* InAl3PSb3 (R3m): r2SCAN meta-GGA lattice constant a 4.325 Å, lattice constant c 42.24 Å, density 4.309 g/cm³, mean distance to the nearest neighbour 2.580 Å
* vanadium telluride VTe (Cmcm): HSE06 hybrid DFT calculated band gap 0.32 eV
* C7H5NO5 (P-1), ε_biax = +1.6% in the (100) plane, all other strains zero: DD-r2SCANH calculated band gap 5.28 eV
* intermetallic Sr5Ga5Sn (P-6m2): WC density of states within about 0.4 eV of the Fermi level 0.382 states/eV per atom
* Sr3Au6Zn3AlGa2 (F222), -1% (010) biaxial strain: r2SCAN meta-GGA density of states within about 0.4 eV of the Fermi level 0.434 states/eV per atom
* KAgHgS2 (C2/m), -1.5% biaxial strain in the (010) plane: SevenNet-l3i5 (machine-learned potential) energy relative to the unstrained cell 1.452 meV/atom, mean in-plane stress, positive in tension -0.552 GPa
* Zr2Co6B (Fm-3m): GGA-PBEsol lattice constant a 7.467 Å, density 8.725 g/cm³, mean distance to the nearest neighbour 2.105 Å
* Ca2N2S (C2/c): GGA-PBEsol density of states within about 0.4 eV of the Fermi level 0.515 states/eV per atom
* intermetallic WCo2Pt (I-4m2), alternating spin-up and spin-down (001) planes: GGA-PBEsol volume 12.6 Å³ per atom
* Hf2TaSe6 (R-3), +0.8% biaxial strain in the (0001) plane: rev-vdW-DF2 calculated band gap 0.00 eV
* hafnium scandium nitride Hf2ScN (P6_3/mmc), ε_biax = +3% in the (10-10) plane, all other strains zero: GGA-PBEsol density of states within about 0.2 eV of the Fermi level 1.116 states/eV per atom, energy relative to the unstrained cell 27.00 meV/atom, mean in-plane stress, positive in tension 7.947 GPa
* yttrium indium fluoride YInF6 (R-3): r2SCAN meta-GGA electron effective mass 0.66 electron masses